Computed values

DFT-LDA gives Ca2N2S (C2/c, No. 15) a D(E) averaged from about 0.2 eV below to about 0.2 eV above EF of 0.540 states/eV per atom. TM gives Mo4Nb (I4/m, No. 87) a D(E) averaged from about 0.2 eV below to about 0.2 eV above EF of 0.511 states/eV per atom. BEEF-vdW gives La5Pb4 (C2/m, No. 12) a D(E) averaged from about 0.2 eV below to about 0.2 eV above EF of 0.774 states/eV per atom. GGA-PBEsol gives Ba2Mo2CO5 (P4/mmm, No. 123) a D(E) averaged from about 0.2 eV below to about 0.2 eV above EF of 0.283 states/eV per atom, a GH of 111.6 GPa, a VRH-averaged elastic modulus E of 279.7 GPa, an elastic stiffness constant C11 of 366.9 GPa, an elastic stiffness constant C12 of 114.9 GPa and an elastic stiffness constant C13 of 103.7 GPa.